Formula  Space group  Case  Theory  Remark  Result
D022 VPd3  I4/mmm  -  LDA (VWN)  -  electronic density of states near the Fermi level (within about 0.2 eV) 0.896 states/eV per atom; Fermi velocity averaged over the Fermi surface 2.754 10⁵ m/s; largest on-site spin moment 0.000 Bohr magnetons
Ti3Pt4  I4/mmm  -  HSEsol  -  electronic density of states near the Fermi level (within about 0.2 eV) 0.490 states/eV per atom
VCrIr3Co3  P-6m2  -  LAK  doubtful: the cells may be in different spin or electronic states, so their differences needn't come from the stated change  electronic density of states near the Fermi level (within about 0.2 eV) 0.790 states/eV per atom; electron spin polarization in an energy window around EF -8.04 %; largest on-site spin moment 2.690 Bohr magnetons
La3CoSn  Pm-3m  (111) biaxial strain, ε∥ = +1.6%, ε⊥ = 0  r2SCAN meta-GGA  -  electronic density of states near the Fermi level (within about 0.2 eV) 0.689 states/eV per atom; total energy per atom referenced to zero strain 5.861 meV atom⁻¹; average in-plane stress (σxx + σyy)/2 (tensile > 0) 1.911 GPa